Q: What does PBEsol on HSE06 geometries give for the (Sn_Hf–Si_Hf) defect complex in monoclinic hafnium dioxide (charge -1, spin 1/2, about C1 symmetry, nucleus: Hf with 7 O at 2.05 to 2.26 Å, 4.02 Å from the atom with the most spin) (remark: this charge is never the stable one)?
A: The net spin within the atom's Voronoi cell is 0.009 electrons.